Task: estimate the DFT-r2SCAN result for KInAs in C2/m, monoclinic (lattice parameters set to RbInAs values).
Answer: harmonic mean of the directional hole effective masses 0.657 m_0, Voigt–Reuss–Hill shear modulus 11.72 GPa, E_VRH 28.78 GPa, isotropic Poisson ratio (VRH) 0.228 and longitudinal acoustic velocity (polycrystalline average) 2.963 km s⁻¹

Q: What does DFT-PBEsol give for Pt5CuP in P4/mmm, tetragonal (+2.4% strain along [100], no Poisson relaxation)?
A: The N(E) within ~0.2 eV of EF is 0.815 states/eV per atom, the total energy per atom referenced to zero strain is 7.042 meV per atom and the uniaxial normal stress (compression negative) is 7.387 GPa.

Task: estimate the DFT-r2SCAN result for Al4NP2Sb in Amm2, orthorhombic (ordering with Pm symmetry, 62% of pairs unlike).
Answer: N(E) within ~0.4 eV of EF 0.127 states/eV per atom and energy relative to the Pm ordering with 46% unlike pairs 32.80 meV per atom

Task: estimate the DFT-PBEsol result for ordered Na2Al0.5Ga0.5F5 in C2/m, monoclinic.
Answer: V/N 13 Å^3/atom